Crystal; Space group; System; Theory; Average DOS within approximately ±0.2 eV of the Fermi level [states/eV per atom]
Pt4Se7Te; Cm; sheet, 2 layers; PBE+D3(BJ); 0.225
rhombohedral CSTiZr; #160; (11-20) face, 5.0 Å film; PBE; 0.556